First-principles data

Task: estimate the r2SCAN meta-GGA result for tetragonal SmOs₂Si₂ (I4/mmm).
Answer: unscreened Drude ħω_p 4.82 eV, minimum unscreened plasma energy over polarizations 4.21 eV, lowest bulk plasmon energy 19.38 eV, total solar absorptance of an opaque surface 48 %, daylight transmittance of a 10 nm film 43 % and energy width ΔE of the hyperbolic window 0.00 eV

Task: estimate the HSE06 hybrid DFT result for orthorhombic Cu₂PtSe₄ (Imma).
Answer: calculated fundamental gap including spin–orbit effects 0.00 eV

Q: What does r2SCAN meta-GGA give for rhombohedral Zr₄C₃N (R3̄m)?
A: The ε′(633 nm) is 8.1 and the absorptive part ε2 of the complex permittivity for 633 nm light is 6.5.

Task: estimate the r2SCAN+rVV10 shifted to the HSE06 gap result for monoclinic C₉H₅AsS₂ (P2₁/c).
Answer: long-wavelength refractive index 2.15, high-frequency relative permittivity 4.63, refractive index at a wavelength of 589 nm 2.45, zero-frequency electronic birefringence Δn(0) 0.614, birefringence value (Δn) at λ = 589 nm 0.707 and energy at which direct absorption first reaches 1 per micrometre 2.31 eV

Task: estimate the r2SCAN + SOC result for monoclinic CaGa₆Te₁₀ (C2).
Answer: magnitude of the valence-band spin splitting 0.00 meV, k-linear spin-splitting coefficient of the valence band 0.24 eV Å and energy separation of the spin-split conduction bands 74 meV

Task: estimate the r2SCAN meta-GGA result for orthorhombic Ca₆Pd₂Sn (Immm).
Answer: smallest palladium–palladium separation d_min 2.76 Å, shortest Ca–Pd distance 2.90 Å and shortest Ca–Sn distance 3.27 Å

Q: What does HSE06 hybrid DFT give for Ba4Y3F17 (P1)?
A: The calculated Eg is 8.97 eV.

Task: estimate the r2SCAN meta-GGA result for orthorhombic Sr₂Au₅Al₃ (Ibam).
Answer: Au 5d orbital occupancy per atom 9.7, occupied Au 5d band center relative to the Fermi level -5.07 eV, Al 3p orbital occupancy per atom 2.6 and occupied Al 3p band center relative to the Fermi level -3.19 eV

Task: estimate the r2SCAN meta-GGA result for tetragonal LiThAlSi₂ (I4̄m2).
Answer: smallest silicon–silicon separation d_min 2.44 Å, shortest Al–Si distance 2.56 Å, shortest Li–Si distance 2.56 Å and shortest Th–Si distance 3.13 Å

Q: What does r2SCAN meta-GGA give for orthorhombic PrZn₃ (Pnma)?
A: The DOS(EF) is 0.62 per eV per atom.

Q: What does r2SCAN+rVV10 give for Y8AsTe4Se3 (R-3m)?
A: The volume is 26.4 Å3/atom.

Task: estimate the r2SCAN meta-GGA result for tetragonal VAu₄ (I4/m).
Answer: Fermi-level density of states g(EF) in the presence of SOC 0.44 per eV per atom

Q: What does r2SCAN meta-GGA give for triclinic Ag₂PdIrF₈ (P1̄)?
A: The F 2p orbital occupancy per atom is 5.6 and the band center ε_2p − E_VBM of occupied F states is -4.97 eV.

Task: estimate the r2SCAN meta-GGA result for orthorhombic Sr₆Pt(CN₂)₂N₃ (P2₁2₁2).
Answer: average electron effective mass 33.00 m_0

Q: What does r2SCAN meta-GGA give for monoclinic Cu₂ZnF₈ (P2₁/c)?
A: The C44 is 19.2 GPa, the C55 is 40.1 GPa, the C66 is 9.1 GPa, the C15 is 3.9 GPa, the C25 is 3.3 GPa and the C35 is 13.8 GPa.

Task: estimate the r2SCAN meta-GGA result for Sr5Ca2Zn (Pbam).
Answer: Zn 3d orbital occupancy per atom 10 and occupied Zn 3d band center relative to the Fermi level -7.09 eV